compound, case, theory, remark, result
"a-InGaZnO₄ (low density, 5.53 g/cc)", "O atom (bonded to 2 In and 3 Zn; 3.39 Å from the defect) at an O vacancy holding one H (charge +1; as H on metal; the missing O was bonded to 1 In, 1 Ga and 1 Zn; nearest metals Ga at 1.7 Å, Zn at 2.0 Å, In at 2.3 Å, Ga at 2.8 Å and Ga at 3.3 Å)", HSE06 on r2SCAN geometries, such values missed their lab check; a learned potential made the glass; includes a lasting rearrangement of the glass, C_Q(¹⁷O) -1.67 MHz
amorphous In-Ga-Zn-O (In:Ga:Zn = 2:2:1), "O atom (bonded to 2 In, 1 Ga and 1 Zn; 3.26 Å from the defect) at interstitial H (charge -1; as a hydroxyl; nearest metals Zn at 2.5 Å, Ga at 2.5 Å, In at 2.8 Å, Zn at 2.8 Å and In at 3.0 Å)", HSE06 on r2SCAN geometries, "such values missed their lab check; a learned potential made the glass; metals trap two of the electrons, and in HSE06 such forms are almost never as stable as charge +1", C_Q(¹⁷O) 3.44 MHz
amorphous In-Ga-Zn oxide (In:Ga:Zn = 3:1:2), "O atom (bonded to 1 In, 1 Ga and 1 Zn; 2.91 Å from the defect) at an O vacancy holding one H (charge -1; as H on metal; the missing O was bonded to 2 In, 1 Ga and 1 Zn; nearest metals Ga at 1.9 Å, Zn at 1.9 Å, In at 2.1 Å, In at 2.3 Å and In at 3.7 Å)", HSE06 on r2SCAN geometries, "such values missed their lab check; a learned potential made the glass; metals trap two of the electrons, and in HSE06 such forms are almost never as stable as charge +1", C_Q(¹⁷O) 4.68 MHz
amorphous In-Ga-Zn-O (In:Ga:Zn = 10:1:1), "O atom (bonded to 2 In and 1 Ga; 3.86 Å from the defect) at interstitial H (charge -1; as H on metal; nearest metals In at 1.9 Å, In at 2.2 Å, In at 2.5 Å, In at 3.4 Å and In at 3.6 Å)", DFT (r2SCAN), such values missed their lab check; a learned potential made the glass; usually not the lowest form at this charge; includes a lasting rearrangement of the glass, C_Q(¹⁷O) 5.61 MHz; asymmetry η_Q of the quadrupole coupling tensor 0.63